Q: What does DFT-LDA give for NbRhNi (space group Amm2)?
A: The heat of formation is -0.34 eV atom⁻¹.

Q: What does MS-PBEl give for a neutral missing Mo atom in TiNbMo$_{2}$ (space group Fm$\bar{3}$m) (32-atom cell, from the pure elements) (remark: doubtful: it includes the strain energy of another functional's geometry)?
A: The defect formation enthalpy ΔH$_{f}$ is 2.52 eV.

Q: What does HSE06 hybrid DFT give for As at the Se position (site 1 of 4) in Sc$_{2}$GeSe$_{4}$ (space group R3m) (1 in 16) (remark: doubtful: it includes the strain energy of another functional's geometry)?
A: The ΔE$_{sub}$ is 1.46 eV.

Q: What does r2SCAN meta-GGA give for the (100) face of Rh$_{2}$Si (space group Pnma) (5.4 Å film)?
A: The workfunction is 4.40 eV.